Calculated properties

Formula	Space group	System	Functional	Remark	Surface energy [J/m²]
Sc2MgGe2	P4/mbm	(310) surface	r²SCAN	-	1.32
HfW7	Im-3m	(110) surface	r²SCAN	-	3.23
Pb2WO5	C2/m	(110) surface	r²SCAN	-	0.31
NaGeTe2	P-1	(010) surface	r²SCAN	-	0.29
Nb4GaC2	Cmcm	(131) surface	r²SCAN	-	2.40
TiVO3	R3c	(0001) surface	r2SCAN+U	may be polar	1.55
Y2MgZn3	P-3m1	(10-14) surface	r²SCAN	-	1.14
zinc-blende GeC	F-43m	(311) surface	r²SCAN	may be polar	2.69
La2CoSn4	Amm2	(115) surface	r²SCAN	-	0.89
Zn5Se4S	R3m	(11-23) surface	r²SCAN	-	0.56
Ni7InAs2	I4/mmm	(105) surface, no spin	r2SCAN+rVV10	-	1.75
TaNi4P2	P4_2/mnm	(221) surface, no spin	r²SCAN	-	1.92
Dy11Ni4In9	Cmmm	(010) surface, no spin	r²SCAN	-	1.27
Mg2CdZn2Se5	Imm2	(010) surface	r2SCAN+rVV10	-	0.53
InGaBi2	P-4m2	(103) surface	r2SCAN+rVV10	-	0.41
orthorhombic CaVO3	-	(021) surface	r²SCAN	perhaps lowered by a distortion	1.07